Simulation summary

r2SCAN run on rhombohedral Hf3O(10-10) (R-3c, rhombohedral) finished: specific surface energy = 2.13 J/m^2
r2SCAN run on orthorhombic YBiO2Se(131) (Cmcm, orthorhombic) finished: specific surface energy = 0.71 J/m^2
r2SCAN+rVV10 run on NaIrSe2 (P-3m1), (0001) surface (remark: may be polar) finished: specific surface energy = 1.11 J/m^2
PBEsol run on NiZnGa4 (P4/mmm), (001) surface, no spin finished: specific surface energy = 0.94 J/m^2